DFT results

At the B3PW91 level, RbLiCl₂ (Cmcm) shows a volume per atom of 27.8 Å^3/atom. At the DFT (PBEsol) level, In₂TeS (R3m) shows a volume per atom of 25.7 Å^3/atom. At the DFT (PBEsol) level, La2Ag3NiAl2 (P3m1) shows a density of states N(E) averaged over approximately EF ± 0.2 eV of 0.743 states/eV per atom, an isotropic shear modulus μ (Hill approximation) of 26.98 GPa, an E_VRH of 72.36 GPa, a C11 of 131.2 GPa, a C12 of 66.78 GPa and a C13 of 57.54 GPa. At the DFT (PBEsol) level, W₂Ta₃ (C2/m) (constrained to the Nb₂Ta₃ lattice) shows a computed energy gap of 0.00 eV. At the DFT (PBEsol) level, spinel magnesium orthogermanate (ε = +3% along [001], all other strain components zero) shows a lowest zone-center optical phonon frequency (negative if imaginary) of 189.5 cm⁻¹. According to rVV10, In₂IClBr₄ (P1) has an E_form of -1.08 eV atom⁻¹. At the rMS-RPBEl level, LaCoNiAs2 (I-4m2) (remark: doubtful: it relaxed to a cell whose proportions differ from the given one's by over 8%) shows a density of states N(E) averaged over approximately EF ± 0.2 eV of 0.497 states/eV per atom, a degree of spin polarisation around EF of -8.87 % and a largest single-site spin moment (m_max) of 1.275 μ_B. According to HSE06 hybrid DFT, Mg₄ZnSe₅ (R3m) (external pressure of 1.5 GPa) has a computed direct band gap of 3.103 eV. According to r2SCAN meta-GGA, MgMoAu2 (P4/mmm) has an E_form of -0.07 eV atom⁻¹. At the DFT (PBEsol) level, Ga₂AsBi (R3m) (remark: without LO-TO splitting) shows a highest Γ-point phonon frequency of 239 cm⁻¹. According to r2SCAN meta-GGA, TaNiSb (P6₃/mmc) has a direction-averaged Drude plasma frequency of 3.433 eV, an intraband plasma energy for polarisation parallel to the basal plane of 3.474 eV, a (ρλ)_avg over directions of 14.65 10⁻¹⁶ Ω m², a resistivity–mean free path product in the basal plane of 14.06 10⁻¹⁶ Ω m² and a product of resistivity and electron mean free path along the c direction of 15.97 10⁻¹⁶ Ω m². According to HSE06 hybrid DFT, Sn2Si2CGe3 (Amm2) (-4.5% uniaxial strain along [001], other dimensions held) (remark: without LO-TO splitting) has a highest Γ-point phonon frequency of 571 cm⁻¹.